DFT results

| Compound | Space group | Case | Theory | Remark | Axial hyperfine parameter b of ⁹¹Zr (defined by A∥ = a + 2b) [MHz] |
|---|---|---|---|---|---|
| monoclinic ZrO2 | - | strontium substituting for zirconium next to tantalum substituting for zirconium, charge 0, spin 1/2, about C1 symmetry, nucleus: Zr with 7 O at 2.04 to 2.24 Å, 3.13 Å from the atom with the most spin | PBEsol on HSE06 geometries | this charge is never the stable one; the isotropic part lacks core polarization | 0.15 |
| HfZrO4 | Pc, #7 | tungsten substituting for hafnium next to yttrium substituting for hafnium, polar orthorhombic phase, Hf and Zr in alternate (001) planes, charge 0, spin 1/2, about C1 symmetry, nucleus: Zr with 7 O at 2.03 to 2.27 Å, 3.49 Å from the atom with the most spin | hybrid DFT (HSE06) | hardly checked against measurements for such a metal; the isotropic part lacks core polarization | 0.34 |